{"compound": "NiPtSb2", "space_group": "P-3m1", "method": "LDA", "density of states within about 0.4 eV of the Fermi level [states/eV per atom]": 0.512}
{"compound": "Zr6In3C2As", "space_group": "Cm", "method": "optB86b-vdW", "density of states within about 0.4 eV of the Fermi level [states/eV per atom]": 0.503}
{"compound": "TiSn3S6Te2", "space_group": "P3m1", "method": "optPBE-vdW", "density of states within about 0.4 eV of the Fermi level [states/eV per atom]": 0.339}
{"compound": "Mo3Rh5", "space_group": "Amm2", "method": "HSE06", "density of states within about 0.4 eV of the Fermi level [states/eV per atom]": 0.544}
{"compound": "V3Al", "space_group": "P4/mmm", "method": "HSE06", "density of states within about 0.4 eV of the Fermi level [states/eV per atom]": 0.519}
{"compound": "RuGe2", "space_group": "I4/mcm", "method": "r2SCAN+SOC", "density of states within about 0.4 eV of the Fermi level [states/eV per atom]": 0.497}
{"compound": "Nb2Mo5W", "space_group": "I4/mmm", "method": "r2SCAN", "density of states within about 0.4 eV of the Fermi level [states/eV per atom]": 0.488, "highest zone-centre vibration of the computed cell [cm⁻¹]": 275.0, "energy of mixing from NbW3 and NbMo3 in the P4/mmm structure [meV/atom]": -11.82}
{"compound": "Ta5NbC2N4", "space_group": "Amm2", "method": "HSE06", "density of states within about 0.4 eV of the Fermi level [states/eV per atom]": 0.178}
{"compound": "AlB2-type BaGa2", "space_group": "P6/mmm", "method": "HSE06", "density of states within about 0.4 eV of the Fermi level [states/eV per atom]": 0.445}
{"compound": "Ra2PdO3", "space_group": "Immm", "method": "LDA", "density of states within about 0.4 eV of the Fermi level [states/eV per atom]": 0.271}
{"compound": "Sn5Ge4Pb3", "space_group": "P3m1", "method": "PBEsol", "density of states within about 0.4 eV of the Fermi level [states/eV per atom]": 0.215, "shear modulus (Hill average) [GPa]": 20.57, "Young's modulus (Hill average) [GPa]": 53.24, "elastic constant C11 [GPa]": 70.95, "elastic constant C12 [GPa]": 29.09, "elastic constant C13 [GPa]": 26.11}
{"compound": "Nb4VCrC2N4", "space_group": "Cm", "system": "biaxially strained by +3% in the (100) plane", "method": "optB88-vdW", "density of states within about 0.4 eV of the Fermi level [states/eV per atom]": 0.417}
{"compound": "La2Ir", "space_group": "Pnnm", "method": "BLYP", "density of states within about 0.4 eV of the Fermi level [states/eV per atom]": 0.987}
{"compound": "ZnYAl4", "space_group": "P-3m1", "system": "constrained to the MgYAl4 lattice", "method": "SCAN", "density of states within about 0.4 eV of the Fermi level [states/eV per atom]": 0.451}
{"compound": "TiNb3S5Se3", "space_group": "P3m1", "method": "HSE06", "density of states within about 0.4 eV of the Fermi level [states/eV per atom]": 0.418}
{"compound": "La3Ti3Al2C2", "space_group": "Fmmm", "method": "SCAN", "density of states within about 0.4 eV of the Fermi level [states/eV per atom]": 0.831}
{"compound": "Y2ScRh3Ni6", "space_group": "C2/m", "method": "r2SCAN", "density of states within about 0.4 eV of the Fermi level [states/eV per atom]": 0.747, "spin polarisation near the Fermi level [%]": -42.47, "highest zone-centre vibration of the computed cell [cm⁻¹]": 267.2, "largest spin moment on one atom [μB]": 0.610, "energy of mixing from ScRhNi2 and YRhNi2 in the P4/mmm structure [meV/atom]": 6.390}
{"compound": "SnPtS2SeTe", "space_group": "Cm", "method": "optB88-vdW", "density of states within about 0.4 eV of the Fermi level [states/eV per atom]": 0.123, "energy of mixing from Pt2S2SeTe and Sn2S2SeTe in the Cm structure [meV/atom]": -42.57}
{"compound": "Ca4YScS6", "space_group": "C2/m", "method": "BEEF-vdW", "density of states within about 0.4 eV of the Fermi level [states/eV per atom]": 0.380}
{"compound": "Ta2IrAl3", "space_group": "P63/mmc", "method": "rev-vdW-DF2", "density of states within about 0.4 eV of the Fermi level [states/eV per atom]": 0.521}
{"compound": "LaSi2Sb", "space_group": "P4/mmm", "method": "HSE06", "remark": "doubtful", "density of states within about 0.4 eV of the Fermi level [states/eV per atom]": 0.523}
{"compound": "In4AuSb5", "space_group": "Imm2", "method": "r2SCAN+D3(BJ)", "density of states within about 0.4 eV of the Fermi level [states/eV per atom]": 0.409}
{"compound": "Mo3WO8", "space_group": "Pm-3m", "method": "optB88-vdW", "remark": "doubtful: a missing or small moment may come from starting with too little spin, or none", "density of states within about 0.4 eV of the Fermi level [states/eV per atom]": 0.510, "spin polarisation near the Fermi level [%]": -30.48, "largest spin moment on one atom [μB]": 1.774}
{"compound": "Co2NiCu3Sn6", "space_group": "R-3", "system": "at 8 gigapascals", "method": "PBEsol", "density of states within about 0.4 eV of the Fermi level [states/eV per atom]": 0.514}
{"compound": "Mn2NiPt9", "space_group": "P-3m1", "system": "biaxially strained by +2.4% in the (0001) plane", "method": "PBEsol+SOC", "density of states within about 0.4 eV of the Fermi level [states/eV per atom]": 1.132, "largest spin moment on one atom [μB]": 3.667, "largest orbital moment on one atom, in size [μB]": 0.022}
{"compound": "SrMgIn4Pd2", "space_group": "Immm", "method": "optB88-vdW", "density of states within about 0.4 eV of the Fermi level [states/eV per atom]": 0.390}
{"compound": "rock-salt titanium(IV) carbide", "method": "LDA", "density of states within about 0.4 eV of the Fermi level [states/eV per atom]": 0.159}
{"compound": "Ti2TaNbCu8", "space_group": "C2/m", "system": "biaxially strained by -2% in the (010) plane", "method": "LDA", "density of states within about 0.4 eV of the Fermi level [states/eV per atom]": 0.460}
{"compound": "Ta2Nb2S7Se", "space_group": "P3m1", "method": "r2SCAN+rVV10", "density of states within about 0.4 eV of the Fermi level [states/eV per atom]": 0.496}
{"compound": "Hf3Ag2AuZn6", "space_group": "Immm", "method": "HSE06", "density of states within about 0.4 eV of the Fermi level [states/eV per atom]": 0.341, "shear modulus (Hill average) [GPa]": 37.70, "Young's modulus (Hill average) [GPa]": 101.8, "highest zone-centre vibration of the computed cell [cm⁻¹]": 200.6, "energy of mixing from HfAgZn2 and HfAuZn2 in the Fm-3m structure [meV/atom]": -0.810, "Poisson's ratio (Hill average)": 0.350}
{"compound": "CuGe2As3", "space_group": "Cm", "method": "PBEsol", "density of states within about 0.4 eV of the Fermi level [states/eV per atom]": 0.143}
{"compound": "Ta8Si3C", "space_group": "P-3m1", "method": "r2SCAN", "density of states within about 0.4 eV of the Fermi level [states/eV per atom]": 0.449, "highest zone-centre vibration of the computed cell [cm⁻¹]": 518.9, "energy of mixing from Ta2C and Ta2Si in the P-3m1 structure [meV/atom]": 140.0}